Computed values

When an O atom (bonded to 2 In and 1 Ga; to 3 In and 1 Ga without the defect; 1.79 Å from the defect) at an O vacancy (charge +2; the missing O was bonded to 3 In; nearest metals In at 2.3 Å, In at 2.5 Å, In at 2.6 Å, In at 2.6 Å and Ga at 3.5 Å) in amorphous indium gallium oxide with an atomic In:Ga ratio of 3:1 is calculated with r2SCAN (remark: such values missed their lab check; a learned potential made the glass), the ¹⁷O quadrupolar coupling constant C_Q is 6.14 MHz and the ηQ is 0.63.